DFT results

tetragonal VIr<sub>2</sub>Zn (P4/mmm, no. 123) / r²SCAN / Fermi-level density of states g(E<sub>F</sub>) in the presence of SOC: 0.57 per eV per atom / cohesion energy calculated with SO coupling: 5.18 eV atom⁻¹
triclinic CuCoAs<sub>2</sub>O<sub>7</sub> (P1, no. 1) / r²SCAN+U / effective mass of electrons at an angle of 8° to the normal of the ab plane: 4.5 m0 / effective electron mass at 9° to the b* axis: 10 m0 / electron effective mass at 6° from the a axis: 26 m0
orthorhombic YAu<sub>6</sub>Zn<sub>6</sub> (Immm, no. 71) / r²SCAN / absorption cross section per unit volume of a small sphere in water from 400 to 700 nm: 17 μm²/μm³ / absorption cross section per unit volume of a small sphere in water from 700 to 1350 nm: 2.9 μm²/μm³
orthorhombic Zr<sub>2</sub>NiRh<sub>5</sub> (Pbam, no. 55) / r²SCAN / absorption cross section per unit volume of a small sphere in water from 400 to 700 nm: 9.9 μm²/μm³ / absorption cross section per unit volume of a small sphere in water from 700 to 1350 nm: 4.1 μm²/μm³
orthorhombic Ti<sub>3</sub>Ga (Pmmn, no. 59) / r²SCAN / number of electrons in occupied 3d states per Ti atom: 2.9 / band center ε_3d − E<sub>F</sub> of occupied Ti states: -1.30 eV / number of electrons in occupied 4s states per Ga atom: 1.2 / band center ε_4s − E<sub>F</sub> of occupied Ga states: -6.92 eV / number of electrons in occupied 4p states per Ga atom: 2.8 / band center ε_4p − E<sub>F</sub> of occupied Ga states: -2.54 eV
monoclinic Sc<sub>5</sub>PSe<sub>5</sub> (C2/m, no. 12) / r²SCAN / resistivity–mean free path product along the worst axis: 31.3 ×10⁻¹⁶ Ω m²
PbTcBr6 (C2/m) / r²SCAN+rVV10 / formation energy: -0.7 eV atom⁻¹
Zn2B2O5 (P-1) / r²SCAN / calculated smallest direct gap: 4.46 eV